Calculations on HfTiCoIr (F4̄3m, No. 216) with r2SCAN yield a density of electronic states at εF of 0.57 per eV per atom.
With r2SCAN, we obtain for CaAgIn₃ (I4mm, No. 107) a density of electronic states at εF of 0.29 per eV per atom.